First-principles data

[r²SCAN+rVV10] monoclinic MoHfO₄ (010) in P2₁/c, No. 14: surface energy = 1.77 J/m2
[DFT (r2SCAN)] hexagonal Mn₃Hf₂Ge (101̄1) in P6₃/mmc, No. 194: surface energy = 2.07 J/m2
[DFT (r2SCAN)] cubic AlW₃ (111) in Pm3̄n, No. 223: surface energy = 3.40 J/m2
[DFT (r2SCAN)] orthorhombic CoFe₅ (151) in Cmmm, No. 65: surface energy = 2.75 J/m2
[DFT (r2SCAN)] orthorhombic Mo₂WTi₃B₄ (131) in Amm2, No. 38: surface energy = 3.16 J/m2
[DFT (r2SCAN)] Mn3Co4Al in Im-3m, (110) surface: surface energy = 2.42 J/m2
[DFT (r2SCAN)] Ni13Zn3 in Amm2, (111) surface: surface energy = 1.88 J/m2
[r²SCAN+rVV10] rhombohedral WMg₃O₆ (101̄7) in R3, No. 146: surface energy = 1.44 J/m2
[DFT (r2SCAN)] tetragonal PtCo₁₄ (001) in P4₂/mnm, No. 136: surface energy = 2.09 J/m2
[DFT (r2SCAN)] Li2Mg2Cu in R-3m, (11-20) surface: surface energy = 0.85 J/m2
[DFT (r2SCAN)] Pt12Si5 in I4/m, (211) surface: surface energy = 1.40 J/m2
[DFT (r2SCAN)] trigonal PdIr₂ (011̄1) in P3̄m1, No. 164: surface energy = 2.15 J/m2
[DFT (r2SCAN)] cubic ZnTb₁₆P₁₅ (100) in Im3̄m, No. 229: surface energy = 0.83 J/m2
[r²SCAN+rVV10] Cu2GeTe2S in Cc, (110) surface: surface energy = 0.46 J/m2
[DFT-PBEsol] CsCl-type RuSi in Pm-3m, (100) surface: surface energy = 2.21 J/m2
[DFT (r2SCAN)] Hf2NiAl3 in R-3m, (11-23) surface, no spin: surface energy = 2.03 J/m2
[DFT (r2SCAN)] monoclinic BiCu₄Al₃S₈O₃₂ (111̄) in C2/m, No. 12: surface energy = 0.30 J/m2
[DFT (r2SCAN)] monoclinic Mg₄Cu₈Ge₄Te₁₅Cl (201̄) in Cm, No. 8: surface energy = 0.32 J/m2
[r²SCAN+rVV10] Mg5CdS6 in P31m, (11-20) surface: surface energy = 0.70 J/m2
[r²SCAN+rVV10] CrSe7F48 in R-3, (11-23) surface, no spin: surface energy = 0.12 J/m2
[r²SCAN+rVV10] La5Pb2Sb in Pbam, (010) surface: surface energy = 0.93 J/m2
[DFT (r2SCAN)] barium tetragermanate-type BaSi₄O₉ (022̄1) in P321, No. 150 (remark: perhaps lowered by a distortion): surface energy = 1.38 J/m2
[DFT (r2SCAN)] orthorhombic Sn₇Hf₈GeO₃₂ (011) in Fmmm, No. 69: surface energy = 1.42 J/m2
[r²SCAN+rVV10] CsTaN2 in I-42d, (100) surface: surface energy = 1.75 J/m2